Within PBEsol, Tl2VCS [P-6m2] is found to have a density of states within about 0.2 eV of the Fermi energy of 0.587 states/eV per atom, a spin polarisation near the Fermi level of 62.66 %, a VRH shear modulus G of 25.44 GPa, a Young's modulus (Voigt–Reuss–Hill average) of 69.00 GPa, an elastic stiffness coefficient c11 of 125.4 GPa and an elastic stiffness coefficient c12 of 77.36 GPa.
An atomically thin sheet of GeSe (germanium selenide) was studied in PBE, where its ionisation energy equals 4.29 eV.
Within LDA, the (100) facet of tetragonal HgTe (mercury telluride) [I-4m2, no. 119] (8.8 Å thick layer) (remark: doubtful: it includes the strain energy of another functional's geometry) is found to have a surface formation energy of 0.29 J/m^2.
A neutral Se vacancy (site 3 of 3) in SnGeSSe3 [P3m1] (24-atom cell, from the pure elements) was studied in vdW-DF2 (remark: doubtful: it includes the strain energy of another functional's geometry), where its defect formation energy equals 0.09 eV.
Within vdW-DF-C09, the (001) surface of FeB-type TiSi [Pnma] (5.0 Å film) is found to have a calculated electronic band gap of 0.00 eV. In the lab, bulk TiSi (Pnma) shows a band gap of 0 eV (metallic, no gap).
body-centered cubic molybdenum was studied in LDA, where its density of states within about 0.2 eV of the Fermi energy equals 0.621 states/eV per atom and its avg. Fermi velocity v_F equals 8.178 10⁵ m/s.
Within PBE0@PBE, an atomically thin sheet of PtSe4Zr is found to have a calculated electronic band gap of 2.15 eV.
Within r²SCAN+SOC, Sn_{Si} in tetragonal Ta2Si (ditantalum silicide) [I4/mcm, no. 140] (with 25% tin) is found to have a density of states within about 0.4 eV of the Fermi energy of 0.492 states/eV per atom.
Within SevenNet-0 (machine-learned potential), monoclinic Au3Cd2 [C2/m, no. 12] is found to have an incompressibility of 90 GPa.
Within PBE, the (010) facet of orthorhombic Ge2N2O [Cmc21, no. 36] (11.7 Å thick layer) is found to have an average nearest-neighbor distance ⟨d_NN⟩ of 1.791 Å, a film thickness (nucleus to nucleus) of 10.34 Å and a shortest nearest-neighbor distance of 1.733 Å.
Within PBE+rVV10L, Bi substituting for Se (site 3 of 3) in Pd2Se3S [P21] (16.7% Bi) is found to have a density of states within about 0.4 eV of the Fermi energy of 0.450 states/eV per atom.
Ag substituting for Au in Au [Fm-3m] (1 in 27) was studied in PBE (remark: doubtful), where its density of states within about 0.4 eV of the Fermi energy equals 0.346 states/eV per atom.
rhombohedral AlGa2InO6 [R3, no. 146] was studied in PBE0@PBE, where its calculated largest energy gap near the Fermi level equals 5.072 eV and its calculated electronic gap between occupied and empty levels equals 5.072 eV.
The (010) facet of monoclinic C5W6 [C2/m, no. 12] (13.7 Å thick layer) was studied in PBEsol, where its density of states within about 0.2 eV of the Fermi energy equals 0.450 states/eV per atom.
Within PBEsol, neutral P_{Sb} in cubic In4P3Sb [P-43m, no. 215] (32-atom host supercell, chemical potentials taken from the elemental phases) is found to have a defect formation energy of -0.54 eV.
Within PBE+D3(BJ), monoclinic HfS2Se2Sn [P2/m, no. 10] (+0.5% biaxial strain in the (100) plane) is found to have a density of states within about 0.4 eV of the Fermi energy of 0.162 states/eV per atom.
The (100) facet of orthorhombic CdSb (cadmium antimonide) [Pbca, no. 61] (12.8 Å thick layer) was studied in vdW-DF-cx, where its calculated electronic band gap equals 0.61 eV. Experiment gives bulk CdSb (Pbca) a band gap of 0.46 eV (298 K).
Within PET-OMat-S (machine-learned potential), neutral V_{Ge} (next to 5 Ge and 5 Ta) in monoclinic Ge5SiTa3 [C2, no. 5] (27-atom host supercell, chemical potentials taken from the elemental phases) is found to have a defect formation energy of 0.97 eV.
The (11-20) facet of rhombohedral Ag2AlCu2 [R3m, no. 160] (5.6 Å thick layer) was studied in PBE, where its WF equals 4.14 eV.
The (110) surface of Al2Ru [Fm-3m] (4.1 Å film) was studied in LDA, where its average nearest-neighbor distance ⟨d_NN⟩ equals 2.371 Å, its film thickness (nucleus to nucleus) equals 1.877 Å and its shortest nearest-neighbor distance equals 2.371 Å.
Within PBE, the (100) facet of tetragonal CoFeNi [I4mm, no. 107] (3.7 Å thick layer) is found to have a magnetization M of 1.87 μB/atom.
orthorhombic CMo2N4SiTa4 [Imm2, no. 44] was studied in PBE, where its average distance from Si to its 5 nearest neighbors equals 2.430 Å.
Neutral Nb_{Sb} in cubic BiNb6Sb [Pm-3, no. 200] (32-atom host supercell, chemical potentials taken from the elemental phases) was studied in PBE, where its defect formation energy equals 1.21 eV.
Within r2SCAN, the (10-10) facet of trigonal KAlMo2O8 (potassium aluminum molybdate) [P-3m1, no. 164] (4.9 Å thick layer) is found to have an ionisation energy of 6.52 eV.
trigonal GaLa3Sc2Te9 [P31m, no. 157] was studied in PBE0 (remark: doubtful: it includes the strain energy of another functional's geometry), where its LaScTe3–LaGaTe3 mixing energy (P3m1 endmembers as reference) equals -0.017 meV per atom.
Within PBEsol, Sr2ZrTiO6 [P4/mmm] is found to have a ΔH_f of -3.31 eV per atom.
Within LDA, the (010) facet of orthorhombic AgCa [Cmcm, no. 63] (22.8 Å thick layer) (remark: doubtful) is found to have a density of states within about 0.2 eV of the Fermi energy of 0.666 states/eV per atom.
Within PBE, the (100) facet of monoclinic GeN2OSi [P21, no. 4] (9.7 Å thick layer) is found to have a surface formation energy of 1.59 J/m^2.
An atomically thin sheet of monoclinic MoTe2 (molybdenum ditelluride) [P21/m, no. 11] (2 monolayers) was studied in LDA, where its cleavage energy equals 0.25 J/m^2.
Within PBEsol, the (11-20) facet of hexagonal WP (tungsten phosphide) [P-6m2, no. 187] (6.4 Å thick layer) is found to have a surface formation energy of 2.60 J/m^2.
rhombohedral PbSSnTe [R3m, no. 160] was studied in PBE (remark: without LO-TO splitting), where its highest phonon wavenumber at q = 0 (without LO–TO splitting) equals 160 cm-1.
Within PBEsol+D3, an atomically thin sheet of AlGa3SSeTe2 (remark: doubtful: it includes the strain energy of another functional's geometry) is found to have an E_mix (reference: Ga4Te2SeS and Al4Te2SeS sheets of the same type) of -2.848 meV per atom.